DFT results

Within r²SCAN, N on Si's site with added H near the SiO2/Si(001) interface, model 2 (d_int = 0.8 Å (in a-SiO2, from interface #1)) (remark: one site in one model; its depth differs with its charge; this method missed its lab check) is found to have a O-H bond length (charge state 0) of 0.965 Å, a harmonic O-H stretch wavenumber (charge state 0) of 3719 cm-1, an anharmonic O-H stretch wavenumber (charge state 0) of 3510 cm-1, a harmonic O-D stretch wavenumber (charge state 0) of 2707 cm-1 and an anharmonic O-D stretch wavenumber (charge state 0) of 2596 cm-1.

an O vacancy with added H and F near the interface of amorphous SiO2 on amorphous InGaZnO4 (0.3 Å into the amorphous SiO2 from interface 1) was studied in r²SCAN (remark: one site in one model; this method missed its lab check), where its O-H bond length (charge state +2) equals 0.974 Å, its harmonic O-H stretch wavenumber (charge state +2) equals 3575 cm-1, its anharmonic O-H stretch wavenumber (charge state +2) equals 3349 cm-1, its harmonic O-D stretch wavenumber (charge state +2) equals 2603 cm-1 and its anharmonic O-D stretch wavenumber (charge state +2) equals 2483 cm-1.

Within r²SCAN, a Si dangling bond (backed by two C and one N) with added OH near the interface of nitrided SiO2 on 4H-SiC(11-20) (depth 0.7 Å in 4H-SiC, interface 2) (remark: one site in one model; its depth differs with its charge; this method missed its lab check) is found to have a O-H bond length (charge state 0) of 0.967 Å, a harmonic O-H stretch wavenumber (charge state 0) of 3680 cm-1, an anharmonic O-H stretch wavenumber (charge state 0) of 3463 cm-1, a harmonic O-D stretch wavenumber (charge state 0) of 2679 cm-1 and an anharmonic O-D stretch wavenumber (charge state 0) of 2564 cm-1.